compound, space group, case, method, remark, result
V3Rh2, I4/mmm, -, PET-MAD-S 1.6 (machine-learned potential), without LO-TO splitting, top optical phonon 319 cm-1
sodium titanium nickel sulfide Na2TiNi2S4, "C2/m, no. 12", -, DFT-PBEsol, -, lowest optical phonon at the zone centre (negative if imaginary) 93.15 cm⁻¹
cesium lithium copper bromide CsLiCu2Br4, "I222, no. 23", -, EV93, -, mean electron mass 0.58 m_e
Hf2Sn2S5Se3, "P3m1, no. 156", "iodine substituting for sulfur (site 4 of 5), 1 in 15", mTASK, doubtful, calculated widest gap near the Fermi level 1.237 eV
hafnium zirconium molybdenum nitride HfZrMoN3, "P63mc, no. 186", "neutral nitrogen vacancy defect (next to 3 Hf and 3 Zr), 48-atom cell, from the pure elements", DFT-r2SCAN, doubtful, defect formation energy 3.9 eV
molybdenum silver chloride MoAgCl6, "R-3, no. 148", "tantalum substituting for molybdenum, 1 in 4", DFT-HSE06, -, net spin moment of the cell 3 μB; largest spin moment on one atom 0.879 μB
quadruple perovskite Fe4Cu3CdO12, -, "neutral iron vacancy defect, 40-atom cell", GAM, -, density of states within about 0.4 eV of the Fermi level 0.332 states/eV per atom; spin polarisation near the Fermi level -14.13 %; net spin moment of the cell 22.99 μB; largest spin moment on one atom 3.707 μB
UNI, "P4/nmm, no. 129", -, DFT (LDA), -, net moment 0.7 μB/atom